Computed values

## α-cristobalite SiO2(101) with 4.9 single silanols per nm², C atom (in C2H5Cl3W; bonded to 3 H and C) of the adsorbed product of the step O-WCl4* + BEt3 → O-WEtCl3* + BEt2Cl (earlier: WCl5 binds at O-H and loses Cl as HCl), coverage 0.61 per nm²
r2SCAN+rVV10 results
remark: the product may have lower forms
C-H bond distance: 1.09 Å
bond distance R(C–C): 1.53 Å
height above the topmost non-hydrogen atom of the adsorbate-free surface: 1.8 Å